Within rev-vdW-DF2, the reaction Al(C2H5)3(g) + 1/4 [CuCl]4(g) → Cu(s) + Al(C2H5)2Cl(g) + 1/2 C2H4(g) + 1/2 C2H6(g) (remark: this method missed its lab check, putting depositions too far uphill) is found to have an electronic reaction energy of -1.28 eV, a reaction free energy with each gas at 1 bar (200 °C) of -1.71 eV, a reaction free energy with each gas at 1 bar (300 °C) of -1.80 eV and a reaction free energy with each gas at 1 bar (400 °C) of -1.89 eV.
Within DFT-r2SCAN, an In atom (bonded to 6 O; 2.70 Å from the defect) at interstitial H (charge +1; as a hydroxyl; nearest metals In at 2.5 Å, Zn at 2.5 Å, Zn at 2.7 Å, Zn at 2.7 Å and In at 2.7 Å) in non-crystalline InGaZnO$_4$ formed by cooling at 270 kelvin per picosecond (remark: such values missed their lab check, which had only other elements; a learned potential made the glass) is found to have a quadrupole coupling C_Q of ¹¹⁵In of -197 MHz and a field-gradient asymmetry η of 0.61.
Within PBE0-D3(BJ), the gas-phase reaction Ag(hfac)(SMe2) → Ag(hfac) + Me2S (hfac: hexafluoroacetylacetonato) (remark: not checked against measurements) is found to have a bond dissociation enthalpy at 298 K of 121.8 kJ/mol and a reaction entropy at 298 K and 1 bar of 158 J/(mol K).
Within r2SCAN + dilute-defect thermodynamics, AlCu (C2/m) (0.2 at.% Cu-rich, unit cell with β = 125°) (remark: this method missed its lab check on diffusion in compounds) is found to have an effective activation energy at 300 °C of diffusion by the Al vacancy, formation plus migration (along a) of 1.76 eV, an effective activation energy at 300 °C of diffusion by the Cu vacancy, formation plus migration (along a) of 2.09 eV, an effective activation energy at 300 °C of diffusion by the Al interstitial, formation plus migration (along a) of 2.39 eV and an effective activation energy at 300 °C of diffusion by the Cu interstitial, formation plus migration (along a) of 1.89 eV.
Co$_{\mathrm{i}}$ in Al$_3$N$_4$Y (Cm) (alloy with ordered site occupancies) was studied in r2SCAN with HSE06 band edges (remark: a lower state may be missing; a further charge may be stable), where its highest stable charge equals 3 e and its lowest stable charge equals -1 e.
Within harmonic transition-state theory on RPBE//rev-vdW-DF2, the reaction Ni(acac)2* → Ni(CH3C(O)CHC(CH2)O)(acac)* + H* on Si-terminated NiSi2(111) (acac: acetylacetonate) (remark: a lower path, on which other bonds change too, may exist; the barrier may be too low, as DFT didn't follow the whole path; the reactant is unbound in this method, so this means little) is found to have a log10 of the forward rate constant in s⁻¹ (200 °C) of -7.3, a log10 of the forward rate constant in s⁻¹ (300 °C) of -4.2 and a log10 of the forward rate constant in s⁻¹ (400 °C) of -2.1.
An O vacancy (charge +1; the missing O was bonded to 1 In and 2 Ga; nearest metals In at 1.4 Å, Ga at 1.8 Å, Ga at 3.2 Å, Ga at 3.3 Å and Ga at 3.4 Å) in In-Ga-Zn oxide (amorphous, 1:4:1 metal atomic ratio) was studied in DFT-r2SCAN (remark: not checked against measurements; a learned potential made the glass; this form is never the stable one in HSE06), where its standard deviation of the whole ESR pattern from In, Ga and H hyperfine splittings equals 201.3 mT, its standard deviation of the whole ESR pattern from In, Ga and H hyperfine splittings (without the nucleus that adds most) equals 44.1 mT and its participation ratio of the spin (as a share of a cell of about 170 atoms) equals 0.047.
polar orthorhombic (Pca21) Hf0.5Zr0.5O2 with Ga on 12.5% of the cation sites and compensating vacancies on 3.12% of the O sites ((001) film at -2% biaxial strain, one quasi-random Hf14Zr14Ga4O62 cell, single domain, axis 1 the long one and 3 along the polarization as counted from fluorite) was studied in DFT-r2SCAN (remark: not checked against measurements), where its piezoelectric constant e33 equals -0.90 C/m², its piezoelectric constant e31 equals -1.22 C/m², its piezoelectric constant e32 equals -1.67 C/m², its piezoelectric constant e15 equals -0.09 C/m² and its piezoelectric constant e24 equals 0.66 C/m².
Within r2SCAN ΔSCF on r2SCAN+rVV10 geometries, a C atom (bonded to H and 2 C; one of 4 alike) of intact adsorbed CoCp2 on clean (001) face of TiSi$_2$ in the C54 structure (coverage = 0.64/nm2) (remark: its lab check passed, but had no case like this; the thin slab distorts; the surface is metastable, as it has a lower form; partly dissociated, with a bond stretched by over 18%; a charge-transfer final state, so the main line may lie higher) is found to have a core-level C 1s binding energy (from the Fermi level, calibrated to one measured line) of 283.74 eV.
Within optB88-vdW//r2SCAN+rVV10, a full inhibitor layer of 1,3-diisopropylimidazol-2-ylidene (bound by IiPr → C9H15N2* + ½ H2) on bare W(110) (1.48 nm² cell, 1.3 molecules per nm²) (remark: r2SCAN+rVV10 missed its lab check on layers' densities and losses) is found to have a mean reaction energy per molecule of -3.18 eV and a reaction energy of putting back the most weakly held molecule of -3.12 eV.
SrZrO$_3$ (perovskite, 8 f.u. cell, 4 Ba in place of Sr) (one SQS supercell at zero stress, Pmm2 symmetry, a$_{pc}$ ≤ b$_{pc}$ ≤ c$_{pc}$) was studied in DFT-PBEsol (remark: the same calculation in r2SCAN+rVV10 missed its lab check), where its soft-mode frequency along a equals 27 cm-1, its soft-mode frequency along b equals 68 cm-1, its soft-mode frequency along c equals 62 cm-1, its soft-mode share of the ionic permittivity along a equals 0.30, its soft-mode share of the ionic permittivity along b equals 0.13 and its soft-mode share of the ionic permittivity along c equals 0.21.
Within B2GP-PLYP-D3(BJ)//ωB97X-D3(BJ), dissociative electron ionisation of isolated CF$_3$NF$_2$ (products: CF$_3$, NF$_2$⁺, 2 e⁻) (parent molecule: pentafluoromethylamine) (remark: this method's mean absolute error is over its lab check's limit) is found to have a thermochemical threshold energy at 0 K of 14.22 eV.
A Zn atom (bonded to 4 O; to 5 O without the defect; 4.00 Å from the defect) at interstitial H (charge -1; as H on metal; nearest metals Zn at 1.6 Å, Zn at 1.7 Å, Zn at 3.2 Å, Zn at 3.2 Å and Zn at 3.2 Å) in a-Ga-Zn-O (cation ratio Ga:Zn = 1:5) was studied in DFT-r2SCAN (remark: not checked against measurements; a learned potential made the glass; usually not the lowest form at this charge; without the cell's charged background, about 0.2 eV higher per unit of positive charge; with the core hole its sign may differ), where its initial-state Zn 1s binding-energy shift (relative to its element's mean in the defect-free film) equals 0.40 eV and its initial-state Zn 1s binding-energy shift (relative to the same atom without the defect) equals 0.01 eV.
A Ga atom (bonded to 4 O; 2.63 Å from the defect) at interstitial H (charge -1; as a hydroxyl; nearest metals Ga at 2.3 Å, In at 2.5 Å, Ga at 2.6 Å, In at 2.8 Å and Ga at 2.9 Å) in In-Ga-Zn oxide (amorphous, 1:2:1 metal atomic ratio) was studied in DFT-r2SCAN (remark: not checked against measurements; a learned potential made the glass; it may ionize in a larger cell; metals trap two of the electrons, and in HSE06 such forms are almost never as stable as charge +1; includes a lasting rearrangement of the glass; without the cell's charged background, about 0.2 eV higher per unit of positive charge; with the core hole its sign may differ), where its initial-state Ga 1s binding-energy shift (relative to its element's mean in the defect-free film) equals -0.10 eV and its initial-state Ga 1s binding-energy shift (relative to the same atom without the defect) equals 0.00 eV.
The initial uptake of MoCl5 after the inhibitor butylphosphonic acid (100 Pa; a layer with a one-molecule gap in each cell wherever it stays) on clean Mo(110) compared with amorphous TiO$_2$ with an OH density of 4.1 nm⁻² (precursor pressure at the surface 10 Pa) was studied in transition-state theory on rev-vdW-DF2//r2SCAN+rVV10 (no better than guessing on published processes) (remark: this method missed its lab check on sticking probabilities; first steps on ideal surfaces, not a film's selectivity; one patch of a glass that a learned potential made; the limits are for a further step that takes 1 s or no time; this approach missed its lab check on selectivity), where its lower limit of log10 of the uptake rate on Mo(110) over that on TiO2 (250 °C) equals -4.3 and its upper limit of log10 of the uptake rate on Mo(110) over that on TiO2 (250 °C) equals 0.9.
Within HSE06 on r2SCAN geometries, an O atom (bonded to 2 In and 1 Ga; to 2 In, 1 Ga and 1 Zn without the defect; 1.70 Å from the defect) at interstitial H (charge +1; as a hydroxyl; nearest metals Ga at 2.3 Å, Ga at 2.5 Å, Zn at 2.7 Å, Ga at 3.3 Å and In at 3.3 Å) in In-Ga-Zn oxide (amorphous, 2:1:2 metal atomic ratio) (remark: such values missed their lab check; a learned potential made the glass; includes a lasting rearrangement of the glass) is found to have a quadrupole coupling C_Q of ¹⁷O of -2.76 MHz.